Calculated properties

DD-PBE0 on HSE06 geometries gives Ga on Al's site next to Zr on Al's site in wurtzite AlN (P63mc) (charge 0, spin 1/2, about Cs symmetry, nucleus: Al with 4 N at 1.85 to 1.90 Å, 3.21 Å from the atom with the most spin, mean of 2 alike) (remark: the sign means little, as η is near 1) a ²⁷Al C_Q of 2.28 MHz.
DD-PBE0 on HSE06 geometries predicts that the N-Zr pair (N_{O}–Zr_{Al}) in α-aluminum oxide (R-3c) (charge +1, spin 1/2, about C1 symmetry, nucleus: Al with 5 O at 1.86 to 2.00 Å and 1 N at 1.91 Å, 1.91 Å from the atom with the most spin) has a ²⁷Al C_Q of -5.09 MHz and a ∫(ρ↑ − ρ↓) dV over the atom's Voronoi cell of 0.001 electrons.